{"compound": "Ca₄Bi₆O₁₃", "space_group": "Amm2", "method": "HSE", "formation energy from the elements [eV/atom]": -1.8}
{"compound": "Ca2SnGeS4", "space_group": "P2/m", "method": "LDA", "remark": "without LO-TO splitting", "maximum zone-center phonon frequency (no LO-TO splitting) [1/cm]": 265}
{"compound": "RhCu₇", "space_group": "Fm-3m", "method": "HSE", "N(E) within ~0.2 eV of E_F [states/eV per atom]": 0.309}
{"compound": "Mn3Si", "space_group": "Fm-3m", "measured": "band gap = 0 eV (metallic, no gap)", "method": "r²SCAN", "calculated E_g [eV]": 0.0}
{"compound": "Sc₂InAlN₄", "space_group": "Pm", "system": "+1% biaxial strain in the (010) plane", "method": "MN15", "calculated E_g [eV]": 4.5}
{"compound": "CsSbSTe", "space_group": "R3m", "method": "LDA", "remark": "without LO-TO splitting", "maximum zone-center phonon frequency (no LO-TO splitting) [1/cm]": 217}
{"compound": "MgCd₂SSe₂", "space_group": "Cmc2₁", "method": "vdW-DF2", "electron band mass [m_0]": 0.12}
{"compound": "Mg₂ZnNi", "space_group": "P4/mmm", "method": "PET-OMat-S (machine-learned potential)", "Voigt–Reuss–Hill shear modulus [GPa]": 32.10, "aggregate Young's modulus Y (VRH) [GPa]": 83.56, "second-order elastic constant C11 [GPa]": 130.3, "second-order elastic constant C12 [GPa]": 14.85, "second-order elastic constant C13 [GPa]": 64.79, "second-order elastic constant C33 [GPa]": 81.26}